First-principles data

nickel monosilicide (Pnma), free-standing (100) nanofilm (thickness 1.28 nm), 20 atomic layers thick, terminated on each side by Si 0.87 Å above the next Ni plane before relaxation, ordered top-side H adsorption at 5.4×10¹⁴ atoms/cm², [001] transport at 300 K by DFT (r2SCAN) (remark: not checked against measurements) → ballistic conductance per unit width at E − EF = -0.2 eV 5.49 G₀/nm, ballistic conductance per unit width at E − EF = -0.1 eV 5.43 G₀/nm, ballistic conductance per unit width at E − EF = +0.1 eV 5.06 G₀/nm, ballistic conductance per unit width at E − EF = +0.2 eV 6.61 G₀/nm
Al2Sc (Fd-3m), free-standing (111) nanofilm (thickness 1.09 nm), [1-21] transport at 300 K, 9 atomic layers, two Al-terminated surfaces with an as-cut outer Al–Sc interlayer distance of 1.64 Å by DFT (r2SCAN) (remark: not checked against measurements) → ballistic conductance per unit width at E − EF = -0.2 eV 7.85 G₀/nm, ballistic conductance per unit width at E − EF = -0.1 eV 7.47 G₀/nm, ballistic conductance per unit width at E − EF = +0.1 eV 6.58 G₀/nm, ballistic conductance per unit width at E − EF = +0.2 eV 5.11 G₀/nm
cobalt (P63/mmc), free-standing (0001) nanofilm (thickness 2.38 nm), 12 atomic layers thick, [1-100] transport direction, T = 300 K by DFT-PBEsol (remark: not checked against measurements) → ballistic conductance divided by width (Gb/W) 34.1 G₀/nm, ballistic conductance per unit cross-sectional area 1.11 ×10¹⁵ S/m², specific ballistic conductance (G/A) divided by its bulk value 1.02, conductivity relative to bulk at the same constant relaxation time 1.04, percentage of ballistic conductance carried by majority-spin electrons 42 %
TaC (Fm-3m), free-standing 0.67 nm thick (100) film, 3 atomic layers, 300 K, current along [001] by RPBE on rescaled r2SCAN geometries (remark: not checked against measurements) → ballistic conductance per unit width at E − EF = -0.2 eV 7.39 G₀/nm, ballistic conductance per unit width at E − EF = -0.1 eV 7.51 G₀/nm, ballistic conductance per unit width at E − EF = +0.1 eV 7.88 G₀/nm, ballistic conductance per unit width at E − EF = +0.2 eV 8.05 G₀/nm
dinickel silicide (Pnma), free-standing (010) nanofilm (thickness 0.92 nm), 5 atomic layers thick, [001] transport direction, T = 300 K by DFT (r2SCAN) (remark: not checked against measurements) → ballistic conductance per unit width at E − EF = -0.2 eV 4.75 G₀/nm, ballistic conductance per unit width at E − EF = -0.1 eV 4.94 G₀/nm, ballistic conductance per unit width at E − EF = +0.1 eV 9.31 G₀/nm, ballistic conductance per unit width at E − EF = +0.2 eV 9.46 G₀/nm
platinum dialuminide (Fm-3m), free-standing (100) nanofilm (thickness 0.79 nm), conduction along [011] at 300 K, 5 layers of atoms, each face ending in aluminum by PBEsol on rescaled r2SCAN geometries (remark: not checked against measurements) → ballistic conductance divided by width (Gb/W) 7.80 G₀/nm, ballistic conductance per unit cross-sectional area 0.768 ×10¹⁵ S/m², specific ballistic conductance (G/A) divided by its bulk value 0.864, conductivity relative to bulk at the same constant relaxation time 0.797
CoSi (P213), free-standing 1.75 nm thick (100) film, 32 atomic layers, both faces Co/Si-terminated and cut 0.87 Å above the next Co/Si layer, with 5.2 F atoms/nm² adsorbed in an ordered layer on the top face, 300 K, current along the less conductive in-plane <100> axis by PBEsol on rescaled r2SCAN geometries (remark: not checked against measurements; functionals differ widely on its moments) → ballistic conductance per unit width at E − EF = -0.2 eV 5.04 G₀/nm, ballistic conductance per unit width at E − EF = -0.1 eV 4.08 G₀/nm, ballistic conductance per unit width at E − EF = +0.1 eV 3.94 G₀/nm, ballistic conductance per unit width at E − EF = +0.2 eV 3.59 G₀/nm
Al3Hf (I4/mmm), free-standing (112) nanofilm (thickness 1.88 nm), D0₂₂ (tI8) phase, 8-atomic-layer film, temperature 300 K, current flowing along [11-1] by DFT (r2SCAN) (remark: not checked against measurements) → ballistic conductance divided by width (Gb/W) 8.12 G₀/nm, ballistic conductance per unit cross-sectional area 0.335 ×10¹⁵ S/m², specific ballistic conductance (G/A) divided by its bulk value 0.690, conductivity relative to bulk at the same constant relaxation time 0.443
zirconium disilicide (Cmcm), free-standing (110) nanofilm (thickness 1.19 nm), 20-layer slab, Si-terminated on both sides, outermost Si–Si interlayer spacing 0.37 Å before relaxation, transport along [001] at 300 K by PBEsol on rescaled r2SCAN geometries (remark: not checked against measurements) → ballistic conductance divided by width (Gb/W) 3.82 G₀/nm, ballistic conductance per unit cross-sectional area 0.250 ×10¹⁵ S/m², specific ballistic conductance (G/A) divided by its bulk value 0.663, conductivity relative to bulk at the same constant relaxation time 0.358
titanium disilicide (Fddd), free-standing (111) nanofilm (thickness 0.87 nm), shortest axis a, longest axis c, slab of 14 atomic planes terminated by Si on both sides, cut 0.28 Å above the next Si plane, top face carrying an ordered Cl layer at 4.4 atoms nm⁻², at 300 K with current in the [1-10] direction by RPBE on rescaled r2SCAN geometries (remark: not checked against measurements) → ballistic conductance divided by width (Gb/W) 4.34 G₀/nm, ballistic conductance per unit cross-sectional area 0.384 ×10¹⁵ S/m², specific ballistic conductance (G/A) divided by its bulk value 0.626, conductivity relative to bulk at the same constant relaxation time 0.334
palladium monosilicide (Pnma), free-standing (010) nanofilm (thickness 0.52 nm), 3 atomic layers thick, [100] transport direction, T = 300 K by PBEsol on rescaled r2SCAN geometries (remark: not checked against measurements) → ballistic conductance per unit width at E − EF = -0.2 eV 2.04 G₀/nm, ballistic conductance per unit width at E − EF = -0.1 eV 2.22 G₀/nm, ballistic conductance per unit width at E − EF = +0.1 eV 2.72 G₀/nm, ballistic conductance per unit width at E − EF = +0.2 eV 3.41 G₀/nm
Ru2Al3 (I4/mmm), free-standing 0.71 nm thick (001) film, 5 atomic layers, both faces Al-terminated and cut 1.26 Å above the next Ru layer, 300 K, current along [110] by DFT (r2SCAN) (remark: not checked against measurements) → ballistic conductance divided by width (Gb/W) 4.31 G₀/nm, ballistic conductance per unit cross-sectional area 0.468 ×10¹⁵ S/m², specific ballistic conductance (G/A) divided by its bulk value 0.911, conductivity relative to bulk at the same constant relaxation time 1.19
Mo3Si (Pm-3n), free-standing 1.41 nm thick (100) film, 11 atomic layers, both faces Mo/Si-terminated, 300 K, current along the less conductive in-plane <100> axis by DFT (r2SCAN) (remark: not checked against measurements) → ballistic conductance per unit width at E − EF = -0.2 eV 11.3 G₀/nm, ballistic conductance per unit width at E − EF = -0.1 eV 12.9 G₀/nm, ballistic conductance per unit width at E − EF = +0.1 eV 13.1 G₀/nm, ballistic conductance per unit width at E − EF = +0.2 eV 13.1 G₀/nm
tungsten disilicide (I4/mmm), free-standing (110) nanofilm (thickness 1.14 nm), 5-atomic-layer slab, ordered Cl adsorption on the top side at a coverage of 5.6 × 10¹⁴ atoms/cm², conduction along [1-10] at 300 K by DFT (r2SCAN) (remark: not checked against measurements) → ballistic conductance per unit width at E − EF = -0.2 eV 4.98 G₀/nm, ballistic conductance per unit width at E − EF = -0.1 eV 5.47 G₀/nm, ballistic conductance per unit width at E − EF = +0.1 eV 5.32 G₀/nm, ballistic conductance per unit width at E − EF = +0.2 eV 5.48 G₀/nm
ScAl (Pm-3m), free-standing (110) nanofilm (thickness 1.19 nm), 5 atomic layers thick, [1-10] transport direction, T = 300 K by RPBE on rescaled r2SCAN geometries (remark: not checked against measurements) → ballistic conductance per unit width at E − EF = -0.2 eV 4.51 G₀/nm, ballistic conductance per unit width at E − EF = -0.1 eV 4.96 G₀/nm, ballistic conductance per unit width at E − EF = +0.1 eV 6.33 G₀/nm, ballistic conductance per unit width at E − EF = +0.2 eV 7.08 G₀/nm
Pd2Al3 (P-3m1), free-standing (11-20) nanofilm (thickness 0.63 nm), 3 atomic layers thick, [0001] transport direction, T = 300 K by PBEsol on rescaled r2SCAN geometries (remark: not checked against measurements) → ballistic conductance per unit width at E − EF = -0.2 eV 6.25 G₀/nm, ballistic conductance per unit width at E − EF = -0.1 eV 6.41 G₀/nm, ballistic conductance per unit width at E − EF = +0.1 eV 5.75 G₀/nm, ballistic conductance per unit width at E − EF = +0.2 eV 4.93 G₀/nm